Computed values

When an ultrathin sheet of As$_2$S$_2$Se in #14 (1 layer) is calculated with HISS, the EA is 3.21 eV.

We ran DFT-HSE06 on the (100) Sr$_2$InAs$_2$ surface in #36 (8.6 Å film) (remark: doubtful: this k-mesh is coarse for a metal) and found that its EA is 3.11 eV.

We ran DFT-PBEsol on the (001) Mg$_2$GeSi$_2$O$_8$ surface in #12 (22.9 Å film) and found that its EA is 4.13 eV.

We ran DFT-PBEsol on the (100) MgAg$_2$GeO$_4$ surface in #82 (5.0 Å film) and found that its EA is 4.46 eV.

We ran DFT-PBEsol on the (100) Sr$_2$ZnPAs surface in #11 (14.1 Å film) and found that its EA is 2.63 eV.

When the (001) surface of SiN2 in Pa-3 (6.7 Å film) is calculated with WC, the EA is 2.67 eV.

We ran DFT-r2SCAN on the (010) surface of Rb2HOBr in P21/m (11.0 Å film) and found that its EA is 1.04 eV.

We ran MS1 on the (110) Fr$_2$PdH$_6$ surface in #225 (6.4 Å film) and found that its EA is 0.92 eV.